Computed values

W7N8 (P63/mmc); r2SCAN; magnetic moment per atom 0.00 μB per atom
CaRb₂TeO₄F₂ (I4/mmm, No. 139); r2SCAN; magnetic moment per atom 0.00 μB per atom
Ga₃Sc₆Au₂AgO₁₅ (Cm, No. 8); r2SCAN; magnetic moment per atom 0.00 μB per atom
Ag₁₅Ba₁₆KSb₁₅P (P6̄m2, No. 187); HSEsol; magnetic moment per atom 0.00 μB per atom
Tm₂GeO₅ (Pnma, No. 62); HSE06 (remark: 4f moments left out); magnetic moment per atom 0.00 μB per atom
AlPmO₃ (I4/mcm, No. 140); r2SCAN (remark: 4f moments left out); magnetic moment per atom 0.00 μB per atom
Tl₃CsF₄ (Pm, No. 6); r2SCAN+rVV10; magnetic moment per atom 0.00 μB per atom
Al₄Th₂CsSi₆ (P3̄m1, No. 164); r2SCAN; magnetic moment per atom 0.00 μB per atom
Ga₃Ni₄Ge₄ (R3m, No. 160); LDA; magnetic moment per atom 0.00 μB per atom
Sr5Ge2Te2 (Cmce); r2SCAN; magnetic moment per atom 0.00 μB per atom
Ga₃Ru₄Ge₄ (P4̄c2, No. 116); r2SCAN (remark: the magnetic order is undecided); magnetic moment per atom 0.02 μB per atom
NbO₂Cl (P4/n, No. 85); r2SCAN; magnetic moment per atom 0.00 μB per atom
ZnPt2Ru3O12 (Cmm2); r2SCAN; magnetic moment per atom 0.07 μB per atom
Cu3(BO3)2 (P-1); r2SCAN+U+rVV10; magnetic moment per atom 0.00 μB per atom
AlMg₃Cu₈GdSi₃Te₄Se₁₂ (Pm, No. 6); r2SCAN (remark: the magnetic order is undecided); magnetic moment per atom 0.22 μB per atom
Ba₃O₈ (P1̄, No. 2); r2SCAN+rVV10; magnetic moment per atom 0.00 μB per atom
IrY₂O₆ (P2₁/c, No. 14); r2SCAN; magnetic moment per atom 0.00 μB per atom
ZrSb3 (P21/m); r2SCAN+D3; magnetic moment per atom 0.00 μB per atom
KVO₄H₂ (Fdd2, No. 43); r2SCAN; magnetic moment per atom 0.00 μB per atom
Ca8Cd7As6Se6 (Cm); r2SCAN; magnetic moment per atom 0.00 μB per atom
Co₇NaF₁₆ (C2, No. 5); r2SCAN+U; magnetic moment per atom 0.17 μB per atom
Sc₄CsSe₆ (C2/m, No. 12); r2SCAN; magnetic moment per atom 0.00 μB per atom
TmLaP₂S₂ (Pnma, No. 62); r2SCAN+rVV10 (remark: 4f moments left out); magnetic moment per atom 0.00 μB per atom
BaBi₆O₂₀P₄ (P1̄, No. 2); HSE06; magnetic moment per atom 0.00 μB per atom